* Pd6AgBi (P4/mmm): SOGGA density of states within about 0.4 eV of the Fermi level 0.771 states/eV per atom
* Zr2Ti3Al3 (F222): GGA-PBEsol density of states within about 0.4 eV of the Fermi level 1.022 states/eV per atom, energy of mixing from Ti5Al3 and Zr5Al3 in the Fmmm structure 6.086 meV/atom
* alpha-C2SiTi3: WC density of states within about 0.4 eV of the Fermi level 0.313 states/eV per atom
* monoclinic S4TaZr (P2/m), neutral Zr vacancy (VZr), 24-atom supercell: r2SCAN+D3(BJ) density of states within about 0.4 eV of the Fermi level 0.076 states/eV per atom
* rhombohedral As2SbSn (R3m), Pb atom occupying a Sb lattice site (PbSb), on 1 of 7 sublattice sites: rVV10 density of states within about 0.4 eV of the Fermi level 0.459 states/eV per atom
* Ba2MgAg2 (P4/mbm): mBEEF density of states within about 0.4 eV of the Fermi level 0.697 states/eV per atom
* monoclinic Ir5SrZn7 (C2), Mg atom occupying a Zn lattice site (MgZn) (next to 4 Ir and 6 Zn), on 1 of 14 sublattice sites: GGA-PBEsol density of states within about 0.4 eV of the Fermi level 0.580 states/eV per atom
* Ca2Zn3Ga4Al (P-4m2), neutral Ca interstitial, 30-atom cell: HSEsol density of states within about 0.4 eV of the Fermi level 0.198 states/eV per atom
* Mg2Pt5Sb (Pbam): SG4 density of states within about 0.4 eV of the Fermi level 0.363 states/eV per atom
* Y2Au4Zn5 (Fmmm): r2SCAN+SOC density of states within about 0.4 eV of the Fermi level 0.336 states/eV per atom
* tetragonal Pd3Si4Sr2Zn (P-4m2): rev-vdW-DF2 density of states within about 0.4 eV of the Fermi level 0.415 states/eV per atom
* WPd7 (I4/mmm): HSE density of states within about 0.4 eV of the Fermi level 0.543 states/eV per atom